{"compound": "Mg5STe4", "space_group": "I-4m2", "method": "r²SCAN", "heat of formation [eV per atom]": -1.15}
{"compound": "SnY2CaO6", "space_group": "R3", "method": "r2SCAN+rVV10", "heat of formation [eV per atom]": -3.20}
{"compound": "Sn4Fe", "space_group": "I4/mmm", "method": "HSE06", "heat of formation [eV per atom]": 0.33}
{"compound": "AlGa2BSb4", "space_group": "P3m1", "method": "r2SCAN+SOC", "heat of formation [eV per atom]": 0.04}
{"compound": "Ti2LiIO6", "space_group": "R3", "method": "RPA@r2SCAN", "heat of formation [eV per atom]": -2.11}
{"compound": "In6N5P", "space_group": "P31m", "method": "HSE06", "remark": "doubtful: it includes the strain energy of another functional's geometry", "heat of formation [eV per atom]": 0.07}
{"compound": "RhV6Si", "space_group": "Pm-3", "method": "r²SCAN", "heat of formation [eV per atom]": -0.41}
{"compound": "W2Al", "space_group": "I4/mmm", "method": "RPA@r2SCAN", "heat of formation [eV per atom]": 0.05}
{"compound": "ZnCo2Cr", "space_group": "Fm-3m", "method": "RPA@PBEsol", "remark": "doubtful: it includes the strain energy of another functional's geometry", "heat of formation [eV per atom]": 0.08}
{"compound": "HgCdSTe", "space_group": "R3m", "method": "r2SCAN+D3(BJ)", "remark": "doubtful: it includes the strain energy of another functional's geometry", "heat of formation [eV per atom]": -0.39}
{"compound": "Sn3Ga2Ba", "space_group": "P6/mmm", "method": "WC", "remark": "doubtful: it includes the strain energy of another functional's geometry", "heat of formation [eV per atom]": -0.27}
{"compound": "MoTiS4", "space_group": "R3m", "method": "r2SCAN+rVV10", "remark": "doubtful: it includes the strain energy of another functional's geometry", "heat of formation [eV per atom]": -1.22}
{"compound": "D019 Ir3Mo", "method": "SOGGA11", "heat of formation [eV per atom]": -0.36}
{"compound": "GeSi8C", "space_group": "R3m", "method": "BEEF-vdW", "heat of formation [eV per atom]": 0.20}
{"compound": "Zn4Be2Se4STe", "space_group": "P1", "method": "PBEsol", "heat of formation [eV per atom]": -0.64}
{"compound": "Ga4NP2As", "space_group": "P-4m2", "method": "r²SCAN", "heat of formation [eV per atom]": -0.36}